freestanding ZrO₂ membrane with (011) faces and 8 cation layers, derived from the monoclinic P21/c polymorph, with 4 H2O taken up on each face per 38 Å² cell | r2SCAN+rVV10 (remark: not checked against measurements; some molecules are loosely bound and turn easily; sensitive to the arrangement of H; the k-mesh can miss a band edge) | electron affinity (EA) based on the bulk conduction band edge, averaged over the top and bottom surfaces: 1.19 eV
reaction Co(iPr-amd)* + H* → Co* + HiPr-amd* on Co/Si-terminated CoSi(100), HiPr-amd: N,N'-diisopropylacetamidine, iPr-amd: N,N'-diisopropylacetamidinate | r2SCAN+rVV10//rev-vdW-DF2 (remark: this method puts whole depositions too far uphill; the energy of spin polarization is rev-vdW-DF2's; the slab's lower magnetic state isn't used) | reaction energy relative to isolated adsorbed species, without coadsorbate interactions: 0.79 eV
a (100) superlattice of rutile TiO2 and ZrO2, 1 and 1 cation planes in turn, stress-free, space group Cmc21, the ideal rutile cell's axes | r2SCAN+rVV10 (remark: not checked against measurements) | lattice parameter a: 4.718 Å | unit-cell edge length b: 4.718 Å | lattice parameter c: 3.155 Å | formula unit volume Vfu: 35.10 Å³ | max. cell-angle deviation from 90°: 1.6 °
single P_Al defect in the first atomic layer of Al₃Sc(111) (Al/Sc termination) | rev-vdW-DF2 | vertical offset of P above the highest atoms of the clean substrate: -0.25 Å | off-site displacement of P: 0.26 Å | minimum P–Sc interatomic distance: 2.74 Å | minimum P–Al interatomic distance: 2.86 Å | Bader charge on P: -1.47 e | maximum atomic displacement d_max in the host: 0.15 Å
zero-bias MIM junction of FE Hf₀.₅Zr₀.₅O₂(001) (Pca2_1) with W(110) on both sides, 8 cation planes thick, ordered alloy, bcc W strained to fit the film, abrupt single-domain model, polarization counted from cubic fluorite, with 1 O added for each outermost cation at its top interface, polarized toward the top interface | LDA on r2SCAN+rVV10 geometries (remark: the same calculation in HSE06 missed its lab check) | EC − EF at the interface that the polarisation points away from: 1.21 eV | electron Schottky barrier height with polarization pointing toward the interface: 1.17 eV | hole SBH at the interface on the tail side of the polarization vector: 2.77 eV | hole Schottky barrier height with polarization pointing toward the interface: 2.81 eV
Pt(111) with its terrace covered by 0.9 Cl per nm², etch step *PtCl2 + *Cl → PtCl3(g) (the Pt is an adatom, and takes Cl from the terrace), 1.07 nm² cell | r2SCAN+rVV10 (remark: its electronic state is in doubt) | QTAIM charge of the reacting Cl atom in the transition state: -0.40 e
Ru(0001) with one hcp-bound O atom per four top-layer Ru atoms (2×2 periodicity), I atom (in ISi; bonded to Si) of reacted SiI4 (split into ISi (on O and Ru) and 3 × I (on Ru)), coverage 0.99 per nm² | RPBE ΔSCF on r2SCAN+rVV10 geometries (remark: not checked against measurements; other products may be lower) | chemical shift of the iodine 3d5/2 binding energy relative to iodine bonded to silicon in SiI₄ vapour, corrected by adding the work function of the adsorbate-free surface: -1.86 eV
α-aluminum(III) oxide, Cu_Al defect | HSE06 | r_min(Cu–O), charge state q = +1: 1.85 Å | displacement of Cu from the lattice site in charge state +1: 0.07 Å | r_min(Cu–O), charge state q = 0: 1.92 Å | displacement of Cu from the lattice site in charge state 0: 0.02 Å | r_min(Cu–O), charge state q = -1: 1.90 Å | displacement of Cu from the lattice site in charge state -1: 0.09 Å
gas-phase dissociative ionization e⁻ + EtSH → CH3CH2S⁺ (rearranged) + H + 2 e⁻, parent molecule: ethanethiol | ωB97M-V//ωB97X-D3(BJ) (remark: not checked against measurements) | 0 K thermochemical limit for the reaction: 10.80 eV
the gas-phase reaction SnH2(NMe2)2 → SnH(NMe2)2 + H | ωB97M-V//PBE0-D3(BJ) | reaction enthalpy for bond cleavage at 298 K: 295.8 kJ mol⁻¹ | Gibbs energy change on reaction at 298 K and 1 bar: 259 kJ mol⁻¹ | Gibbs energy change on reaction at 500 K and 1 bar: 233 kJ mol⁻¹ | Gibbs energy change on reaction at 700 K and 1 bar: 207 kJ mol⁻¹
gas-phase ion-pair formation e⁻ + RuCpEt → RuCp⁺ + C2H5⁻ + e⁻ | ωB97M-V//ωB97X-D3(BJ) (remark: not checked against measurements) | 0 K thermochemical limit for the reaction: 9.03 eV
tetragonal Ni₈Bi₈SI [P4], r2SCAN structure | r2SCAN+SOC | ρλ along the a axis at constant λ: 76.5 ×10⁻¹⁶ Ω m² | c-axis ρ₀λ figure of merit in the constant-mean-free-path approximation: 13.9 ×10⁻¹⁶ Ω m² | product of bulk resistivity and electron mean free path ρ0λ (constant λ, conductivity averaged over directions): 30.6 ×10⁻¹⁶ Ω m²
reaction SiClI* → SiCl* + I* on Si-terminated ZrSi2(021) (axes c < a < b) | optB88-vdW//rev-vdW-DF2 (remark: not checked against measurements) | reaction energy relative to isolated adsorbed species, without coadsorbate interactions: -0.94 eV
wurtzite zinc monoxide, Cu_Zn-v_Zn associate, charge +1, spin 2, about C1 symmetry, nucleus: O with 1 Cu at 1.94 Å and 3 Zn at 1.94 to 2.01 Å, 1.94 Å from the atom with the most spin | DD-PBE0 on HSE06 geometries (remark: the ground state is unsure; sensitive to the k-mesh) | ¹⁷O hyperfine coupling (Axx + Ayy + Azz)/3: -2.66 MHz | ¹⁷O anisotropic HFCC A_aniso (A∥ = A_iso + 2A_aniso): 1.78 MHz | ¹⁷O CQ: 0.97 MHz | N↑ − N↓ in the atom's Voronoi cell: 0.077 electrons
amorphous In-Ga-O with In:Ga = 1:1, O atom (neighbours Ga at 1.89 Å (which has 4 O), In at 2.05 Å (4 O), In at 2.10 Å (5 O); 2.53 Å from the defect) at an O vacancy (charge +2; the missing O was bonded to 3 In and 1 Ga; nearest metals In at 2.2 Å, Ga at 2.3 Å, In at 2.5 Å, In at 2.6 Å and Ga at 3.8 Å) | r2SCAN with half a core hole (remark: such values missed their lab check; a learned potential made the glass) | O K-edge absorption onset shift relative to the same atom without the defect: -0.39 eV | O K-edge XAS centroid shift vs. the same atom in the defect-free structure: -0.35 eV
amorphous In-Zn oxide (In:Zn = 1:5), Zn atom (bonded to 4 O; 3.95 Å from the defect) at an O vacancy holding one H (charge -1; as H on metal; the missing O was bonded to 4 Zn; nearest metals Zn at 1.8 Å, Zn at 1.9 Å, Zn at 2.2 Å, Zn at 2.8 Å and Zn at 3.4 Å) | HSE06 on r2SCAN geometries (remark: such values missed their lab check; a learned potential made the glass; it may ionize in a larger cell; metals trap two of the electrons, and in HSE06 such forms are almost never as stable as charge +1) | C_Q(⁶⁷Zn): -20.2 MHz
cubic copper (Cu) [Fm-3m], interstitial-substitutional O-P pair (P on the Cu site), 108-site supercell, 3.24 Å apart, sharing 3 host neighbours, O beside 6 Cu | r2SCAN | relaxation volume change ΔV_rel on pairing: 0.4 Å³ | greatest distance moved by a host atom: 0.20 Å | Bader charge on O: -1.16 e | nearest O–Cu separation: 1.96 Å | Bader charge on P: -0.56 e | nearest P–Cu separation: 2.41 Å
bare molybdenum(110), reaction MoO2Cl2 → MoOCl2* + O* at a full inhibitor layer of pivalic acid (bound by tBuCOOH → C5H9O* + O* + ½ H2; 2.6 per nm²), 1.54 nm² cell, gas at 10 Pa | transition-state theory on r2SCAN+rVV10 (remark: not checked against measurements; from a constrained structure, not a true saddle; the inhibitors move aside, over an unknown barrier; the rate leaves out the wait in a deeper state, so may be far too fast; the top may be a constrained point on the way into the layer; with estimated vibrations) | log10(r_net / s⁻¹) per site at 250 °C, competing reactions neglected: -0.2 | log10(r_net / s⁻¹) per site at 400 °C, competing reactions neglected: -0.2 | log10(r_net / s⁻¹) per site at 550 °C, competing reactions neglected: -0.2
perovskite SrTiO3 with 4 Ca for Sr in 8 formula units, one quasi-random cell, (001) film at -2% biaxial strain, space group P42mc | PBEsol (remark: not checked against measurements; for one orientation of the dopants) | in-plane stress (σxx + σyy)/2 (tensile positive): -3.2 GPa
the reaction SiClF2* → SiF2* + Cl* on Ni/Si-terminated NiSi(111) | RPBE//rev-vdW-DF2 (remark: not checked against measurements) | reaction energy relative to isolated adsorbed species, without coadsorbate interactions: -0.42 eV
gaseous HSCH2CH2SH, name: 1,2-ethanedithiol | ωB97M-V//ωB97X-D3(BJ) (remark: the ion is at best metastable) | S(3p) character of the attached electron's orbital after anion fragmentation: 98 % | RMS radius of the excess-electron orbital in the fragmented anion: 1.8 Å
cubic Au₄Al [P2₁3], r2SCAN structure | LAK + Boltzmann transport with a constant relaxation time (remark: the same calculation in r2SCAN missed its lab check on Hall coefficients for a constant mean free path; the mean Hall coefficient's sign depends on the scattering that is assumed) | low-field Hall coefficient R0 at T = 295 K: -3.15 ×10⁻¹⁰ m³/C
adlayer of acac on the Al/Ni-terminated NiAl(110) surface, 0.94 nm² cell, acac: acetylacetonate | rev-vdW-DF2 (remark: the surface itself rearranges; at best metastable in rev-vdW-DF2; may be far too high, as forms that rebuild the surface were set aside) | φ (coverage 5.3 nm⁻²): 3.68 eV | mean Bader partial charge summed over each adsorbate, at 5.3 adsorbates per square nanometer: -0.91 e
clean Si(001)-2×1, strained by −1.5% in its plane, reaction SiH3CH3(g) → SiH2CH3* + H* (dissociative adsorption) at the two atoms of one dimer (bare Si and bare Si), 2.29 nm² cell | HSE06-D3(BJ)//r2SCAN+rVV10 (remark: r2SCAN+rVV10 missed its lab check on barriers) | activation barrier relative to the adsorbed state: 0.33 eV | TS energy vs. separated reactants: -0.37 eV | reverse activation barrier Ea(rev): 2.04 eV